Calculated properties

At the TASK level, N on O's site with added H near the interface of amorphous Al2O3 on bixbyite In2O3(001) (7.2 Å into the bixbyite In2O3 from interface 1) (remark: one site in one model; the passivant doesn't stay bonded at the defect; the same calculation in HSE06 missed its lab check) shows a +3/0 transition level above the VBM of bixbyite In2O3 of 0.37 eV.